r2SCAN gives Ni5GeB [P4/mmm] an E_form of -0.2 eV/atom.
r2SCAN gives Bi4V2O11 [P1] a Pugh's ratio B/G of 1.76, a longitudinal elastic wave velocity (vl) of 2.82 km/s, a transverse sound velocity of 1.60 km/s, a Debye velocity of 1.78 km/s, a ΘD of 204 K and a κL,min of 0.50 W m-1 K-1.
r2SCAN+rVV10 gives Ba3U2SnS9 [P-3m1] a density-of-states mass of conduction electrons of 13 m_e, an effective density of states for electrons at room temperature of 1.2e+21 cm⁻³, a ΔE to next CB (same spin) of 0.00 eV, a mh* of 6.9 m_e, an effective hole mass for density of states calculations of 9.5 m_e and an effective density of states at the valence band edge at room temperature of 7.3e+20 cm⁻³.
r2SCAN gives Y2Pt3AgSn4 [P-4m2] a small-sphere absorption in water over the 400–700 nm range of 19 μm²/μm³ and a small-sphere absorption in water over the 700–1350 nm range of 7.9 μm²/μm³.